Calculated properties

crystal  space group  method  bulk modulus B0 [GPa]
InGa3PSb3  R3m  DFT (PBEsol)  54